DFT results

Compound, Space group, Case, Theory, Result
bismuth niobate (BiNbO4), I4_1/a, electrons, HSE06 + spin-orbit coupling, "S (300 K, doping 1e+18 cm⁻³) -766 μV/K; S (300 K, doping 1e+19 cm⁻³) -567 μV/K; S (300 K, doping 1e+20 cm⁻³) -369 μV/K; S (300 K, doping 1e+21 cm⁻³) -169 μV/K"
Lu2MgS4, Fd-3m, -, r2SCAN meta-GGA, static relative permittivity 11.6